Simulation summary

Crystal & System & Method & Surface energy per unit area [J/m2] \\
\hline
perovskite NaOsO$_{3}$ & (001) facet, film thickness 10.6 Å & MACE-MPA-0 (machine-learned potential) & 1.0 \\